At the PBEsol+DMFT level, Sn on the Sb site in trigonal InAuNi<sub>2</sub>Sb [#156] (substituted fraction x = 1/6) shows a long-time d-shell moment in the paramagnet (maximum over sites) of 0.082 μ_B and a maximum short-time (τ = 0) d-shell moment of 0.969 μ_B.
At the PBEsol+DMFT level, the (11-20) surface of CaYRh4Sn2 [P-6m2] (4.4 Å film) shows a long-time d-shell moment in the paramagnet (maximum over sites) of 0.118 μ_B, a maximum short-time (τ = 0) d-shell moment of 1.156 μ_B and a mass enhancement m*/m of 1.146.
According to PBEsol+DMFT, a neutral Co antisite on the Y site in rhombohedral Co<sub>3</sub>Y<sub>2</sub>Ge [#166] (periodic cell with 24 atoms) has a long-time d-shell moment in the paramagnet (maximum over sites) of 0.963 μ_B and a maximum short-time (τ = 0) d-shell moment of 1.657 μ_B.
According to PBEsol+DMFT, Mn3N2 [P4/mmm] has a long-time d-shell moment in the paramagnet (maximum over sites) of 4.179 μ_B and a maximum short-time (τ = 0) d-shell moment of 4.287 μ_B.
According to PBEsol+DMFT, O on the N site in tetragonal Rh<sub>2</sub>LaB<sub>2</sub>N [#139] (substituted fraction x = 1/5) has a long-time d-shell moment in the paramagnet (maximum over sites) of 0.032 μ_B and a maximum short-time (τ = 0) d-shell moment of 1.228 μ_B.
At the PBEsol+DMFT level, the (100) surface of MgNi2Si2 [I4/mmm] (5.7 Å film) shows a long-time d-shell moment in the paramagnet (maximum over sites) of 0.032 μ_B, a maximum short-time (τ = 0) d-shell moment of 0.959 μ_B and a mass enhancement m*/m of 1.114.
According to PBEsol+DMFT, N substituting for O (site 2 of 2) in LiRuO3 [C2/m] (16.7% N) has a long-time d-shell moment in the paramagnet (maximum over sites) of 0.521 μ_B and a maximum short-time (τ = 0) d-shell moment of 1.711 μ_B.
According to PBEsol+DMFT, Ti2V2AlN3 [P63/mmc] has a long-time d-shell moment in the paramagnet (maximum over sites) of 0.417 μ_B and a maximum short-time (τ = 0) d-shell moment of 1.892 μ_B.
At the PBEsol+DMFT level, Ta on the Nb site in rhombohedral Mn<sub>3</sub>Nb<sub>2</sub>Ge [#166] (dopant: Ta, 25%) shows a long-time d-shell moment in the paramagnet (maximum over sites) of 1.077 μ_B and a maximum short-time (τ = 0) d-shell moment of 2.237 μ_B.
According to PBEsol+DMFT, substitutional vanadium on the titanium site in TiBaN2 [P4/nmm, tetragonal] (substituted fraction x = 1/8) has a long-time d-shell moment in the paramagnet (maximum over sites) of 0.732 μ_B and a maximum short-time (τ = 0) d-shell moment of 1.705 μ_B.
At the PBEsol+DMFT level, the neutral Pb self-interstitial in orthorhombic VPbO<sub>3</sub>Cl [#62] (periodic cell with 48 atoms) (remark: doubtful: the result may have an error that comes from the set-up or the analysis) shows a long-time d-shell moment in the paramagnet (maximum over sites) of 0.967 μ_B and a maximum short-time (τ = 0) d-shell moment of 1.661 μ_B.
At the PBEsol+DMFT level, tetragonal Al<sub>5</sub>Ni<sub>2</sub>Zr [#139] shows a long-time d-shell moment in the paramagnet (maximum over sites) of 0.025 μ_B, a maximum short-time (τ = 0) d-shell moment of 0.924 μ_B and a mass enhancement m*/m of 1.076.